## zinc-blende GaSb (space group F-43m), O on Sb's site, charge -1, O relaxed off the site
DFT (r2SCAN) results
distance from O to Ga (the 2 nearest Ga among the neighbors of O and of its starting site): 1.97 Å
stretching force constant between O and Ga (the 2 nearest Ga among the neighbors of O and of its starting site): 5.6 eV/Å²
distance from O to Ga (the 3rd nearest Ga among the neighbors of O and of its starting site): 2.00 Å
stretching force constant between O and Ga (the 3rd nearest Ga among the neighbors of O and of its starting site): 4.3 eV/Å²
distance from O to Ga (the 4th nearest Ga among the neighbors of O and of its starting site): 3.38 Å
stretching force constant between O and Ga (the 4th nearest Ga among the neighbors of O and of its starting site): 0.3 eV/Å²